Calculated properties

## rutile MgF₂, Alᵢ
r²SCAN with HSE06 band edges results
remark: a lower state may be missing; an unsure finite-size correction; the host's gap may be too narrow
transition level above valence band (+3/+1): 6.46 eV
transition level below conduction band (+3/+1): 3.01 eV

## loss of one H atom from adsorbed Si₂H₆ to the Mo(110) surface, leaving SiH₃SiH₂* and H*, at a chlorine precoverage of 8.9 atoms per nm², 1.12 nm² cell
optB88-vdW//rev-vdW-DF2 results
remark: the same calculation in rev-vdW-DF2 missed its lab check on clean surfaces' barriers; an adsorbed state may be short-lived; the layer rearranges into a higher form than its reference, and a lower one may exist; the barrier may be far too high, as the top wasn't joined to the reactant; getting through the layer probably has a higher barrier; no saddle, as the path falls straight to the products
energy of the proposed path's top above the adsorbed reactant: 0.85 eV

## amorphous In-Ga-Zn-O (In:Ga:Zn = 5:1:6), H atom (neighbours In at 1.80 Å (which has 4 O), In at 2.22 Å (5 O); nearest O at 2.63 and 2.67 Å) at an O vacancy holding one H (charge 0; as H on metal; the missing O was bonded to 3 In and 1 Ga; nearest metals In at 2.2 Å, Ga at 2.5 Å, In at 2.7 Å, In at 2.9 Å and Zn at 3.4 Å)
HSE06 on r²SCAN geometries results
remark: a learned potential made the glass; it may ionize in a larger cell; this form is never the stable one in HSE06
net s spin on the atom (in its PAW sphere): 0.002 electrons

## ZrO₂, polar orthorhombic phase (Pca21), (111) film at 0% biaxial strain, uniform polarization reversal through the tetragonal structure
DFT (r2SCAN) results
remark: the same calculation in r2SCAN+rVV10 missed its lab check; real films switch at far lower fields
intrinsic coercive field from the path's steepest slope (forward): 10.8 MV/cm
intrinsic coercive field from the path's steepest slope (backward): 10.6 MV/cm

## bare Si(100), with buckled dimers (p(2×2)), O atom (bonded to C and Ti, and to Si of the surface; one of 2 alike) of intact adsorbed Ti(OMe)4, coverage 0.85 per nm²
r²SCAN+rVV10 results
bond length O-C: 1.44 Å
bond length O-Ti: 2.09 Å
bond length O-Si (to the surface): 1.78 Å
height above the adsorbate-free surface's top heavy atom: 1.2 Å

## methyl-functionalized amorphous SiO₂ (model of SiOCH) with 2.8 Si-CH₃/nm² and 1.4 OH/nm², bis(cyclopentadienyl)ruthenium adsorbed on a full inhibitor layer of (dimethylamino)trimethylsilane (bound by SiMe3(NMe2) + H* → SiC3H9* + C2H7N; 0.7 per nm²), 1.45 nm² cell, gas at 10 Pa
transition-state theory on rev-vdW-DF2//r²SCAN+rVV10 results
remark: not checked against measurements; one patch of a glass that a learned potential made; the slab may have a lower form; with estimated vibrations
log10 of the equilibrium fractional coverage by the intact molecule, ignoring reactions (250 °C): -7.8

## Rh₂Si (Pnma), (1 0 2) surface, outer planes as cut: Rh/Rh/Si/Si at depths of 0.0/0.5/0.7/0.9 Å, axes: 5.5 × 3.9 × 7.4 Å
RPBE//rev-vdW-DF2 results
remark: not checked against measurements
work function: 4.58 eV

## amorphous In-Ga-Zn-O (In:Ga:Zn = 1:4:1), O atom (neighbours Ga at 1.87 Å (which has 4 O), Ga at 1.91 Å (4 O), Ga at 1.95 Å (4 O); 2.6 Å from the defect) at an O vacancy (charge +1; the missing O was bonded to 3 Ga; nearest metals Ga at 1.7 Å, Ga at 2.0 Å, Ga at 2.1 Å, Ga at 2.8 Å and Ga at 3.4 Å)
HSE06 on r²SCAN geometries results
remark: a learned potential made the glass; this form is never the stable one in HSE06
net s spin on the atom (in its PAW sphere): 0.005 electrons
net p spin on the atom (in its PAW sphere): 0.036 electrons

## reaction Al(N(CH3)2)(MeCp)* → Al(N(CH3)2)* + (MeCp)* on Al/Sc-terminated Al3Sc(111)
harmonic transition-state theory on RPBE//rev-vdW-DF2 results
remark: the surface itself rearranges
log10 of the forward rate constant in s⁻¹ (200 °C): 9.0
log10 of the forward rate constant in s⁻¹ (300 °C): 9.6
log10 of the forward rate constant in s⁻¹ (400 °C): 10.1
log10 of the backward rate constant in s⁻¹ (300 °C, per site at unit coverages): 3.9

## 2H-WS₂ (P6₃/mmc), N(S)–Cl(S) center, 2H polytype, at the measured lattice, charge 0, C3v symmetry, local vibrational mode: the 3rd highest of 3, mostly of atoms other than the defect's N, in a phonon gap
hybrid DFT (HSE06) results
remark: its lab check passed, but had no case like this
harmonic wavenumber: 203 cm-1

## O vacancy in the vicinity of the a-Al₂O₃/a-ZrO₂ interface, 0.1 Å into the amorphous Al2O3 from interface 1, at a site bonded to 1 Al + 2 Zr
hybrid DFT (HSE06) results
remark: one site in one model
net spin moment (charge state 0): 0.00 μB
shortest distance across the vacancy, Al-Zr (charge state 0): 3.15 Å

## low-density non-crystalline InGaZnO₄ (mass density 4.75 g/cm³), O atom (neighbours Zn at 1.94 Å (which has 3 O), Zn at 2.06 Å (3 O), In at 2.20 Å (5 O), In at 2.21 Å (5 O); 2.78 Å from the defect) at an O vacancy (charge +2; the missing O was bonded to 1 In and 3 Zn; nearest metals In at 2.0 Å, Zn at 2.0 Å, Zn at 2.3 Å, Zn at 3.1 Å and Zn at 3.2 Å)
DFT (r2SCAN) results
remark: not checked against measurements; a learned potential made the glass; without the cell's charged background, about 0.2 eV higher per unit of positive charge; with the core hole its sign may differ
initial-state O 1s binding-energy shift (relative to its element's mean in the defect-free film): 0.70 eV
initial-state O 1s binding-energy shift (relative to the same atom without the defect): 0.72 eV

## rutile TiO2 with 1 Si for Ti in 8 formula units, (101) film clamped to the lattice of MoO2, space group P1, the ideal rutile cell's axes
r²SCAN+rVV10 results
remark: not checked against measurements; undoped rutile TiO2 comes out much too soft; includes local shifts around the defects
mean polar displacement of Ti along a: 0.020 Å
mean polar displacement of Ti along b: 0.008 Å
mean polar displacement of Ti along c: 0.005 Å

## aqueous-phase deprotonation reaction [Co(NH₃)(H₂O)₅]²⁺ → [Co(NH₃)(OH)(H₂O)₄]⁺ + H⁺
ωB97M-V/C-PCM//B3LYP-D4 with no outer waters and a literature proton hydration energy results
remark: the same calculation in ωB97M-V/SMD missed its lab check; a structure keeps a stray imaginary mode
pKa at 25 °C: 8.0

## clean (110) surface of tungsten, reaction [C5H14NSi]* + Ta(NMe2)5 → NMe2* + [C5H14NSi]Ta(NMe2)4* (Ta(NMe2)5 = pentakis(dimethylamido)tantalum) at a full inhibitor layer of (dimethylamino)trimethylsilane (bound by SiMe3(NMe2) → SiC5H14N* + ½ H2; 2.0 per nm²), 1.48 nm² cell, gas at 10 Pa
transition-state theory on rev-vdW-DF2//r²SCAN+rVV10 results
remark: not checked against measurements; from a constrained structure, not a true saddle; with estimated vibrations
log10 of the rate constant of the reaction from the adsorbed state in s⁻¹ (250 °C): -33.6

## reaction [GaCl(OH)(H₂O)₄]⁺ (octahedral, singlet) → [GaCl(OH)(H₂O)₃]⁺ (trigonal bipyramidal, singlet) in water, balanced by liquid water
r²SCAN-D4/SMD//B3LYP-D4 with no outer waters results
remark: not checked against measurements
standard Gibbs energy change at 25 °C: 2.0 kJ/mol

## β-Si₃N₄(0001) with 6.0 NH₂/nm² and 6.0 NH/nm², band of the rock of CH3 bonded to N (the 3rd highest in wavenumber of 4 such; 4 modes per cell) at the reacting site after the step N-H* + HfCp(NMe2)3 → N-Hf(C5H5)(NMe2)2* + HNMe2, 1.5 nm² cell
r²SCAN+rVV10 results
remark: such values missed their lab check in r2SCAN+rVV10; the product may have lower forms
harmonic wavenumber (intensity-weighted mean): 1073 cm-1
harmonic wavenumber with D in place of H: 829 cm-1

## monoclinic HfO₂ (P2₁/c), Cr(Hf), net spin 3 μB at charge -1 and 4 μB at charge -2
hybrid DFT (HSE06) results
remark: one vibration describes it poorly; the host also self-traps holes; such values missed their lab check
emission width at 0 K (hole capture at charge -2): 0.47 eV

## Zn₂SiO₄ (amorphous), reaction Si-O + H2O → Si-OH + H-O of one molecule with one Si-O bond, at one 1.62 Å bond picked as typical, with the attacked Si bonded to 4 O, and the leaving O to 1 Si and 2 Zn at angles of 120° and 141° to the bond
PBE0-D3(BJ) on r²SCAN+rVV10 geometries results
remark: the same calculation in r2SCAN+rVV10 missed its lab check on reaction energies; a learned potential made the glass; other bonds change too; the search is unsure in glasses with a metal; the attacked bond doesn't fully break
reaction energy (from the free gas and the empty glass, negative if favourable): 0.34 eV

## isolated Zn atom on a suspended pristine 1T-PtSe₂ monolayer, at its deepest site
r²SCAN+rVV10 results
Hirshfeld moment of Zn: 0.00 μB
net spin moment: 0 μB

## 4H-SiC, O(C)–O(C) center, 4H polytype, charge +1, spin 1/2, on the hexagonal site of C and the hexagonal site of C, about C1 symmetry, nucleus: Si with 3 C at 1.86 to 1.93 Å and 1 Si at 2.36 Å, 3.25 Å from the atom with the most spin
hybrid DFT (HSE06) results
remark: this charge is never the stable one; the isotropic part lacks core polarization
principal ²⁹Si hyperfine value (smallest in size): 27.9 MHz
principal ²⁹Si hyperfine value (middle in size): 31.8 MHz
principal ²⁹Si hyperfine value (largest in size): 38.7 MHz

## clean TiN(100), reaction WCl5 → WCl4* + Cl* at a full inhibitor layer of aniline (bound by aniline → C6H6N* + ½ H2; 4.5 per nm²), less one molecule per cell,, 1.78 nm² cell
optB88-vdW//r²SCAN+rVV10 results
remark: not checked against measurements; from a constrained structure, not a true saddle
transition-state energy (relative to the separated reactants): -2.84 eV
shift of the transition-state energy by the inhibitor (inhibited less uninhibited surface, each at its best site): 1.62 eV

## the aqueous equilibrium [MoO2(H3SiO4)(OH)(H2O)2] + H4SiO4 ⇌ [MoO2(H3SiO4)2(H2O)2] + H2O, ligand, in any protonation state: silicate
LC-ωPBE-D3(BJ)/SMD//B3LYP-D4 with no outer waters results
remark: not checked against measurements, and ωB97M-V/SMD's mean absolute error on binding constants is 8.1 log units
log10 of the equilibrium constant at 25 °C: 0.1

## amorphous Ta2O5 with 4.7 OH per nm², MoO2Cl2 adsorbed on a full inhibitor layer of butanethiol (bound by BuSH + OH* → C4H9S* + H2O; 3.1 per nm²), less one molecule per cell,, 1.27 nm² cell, gas at 10 Pa
transition-state theory on rev-vdW-DF2//r²SCAN+rVV10 results
remark: not checked against measurements; one patch of a glass that a learned potential made; the slab has a lower form; with estimated vibrations
log10 of the equilibrium fractional coverage by the intact molecule, ignoring reactions (400 °C): -8.0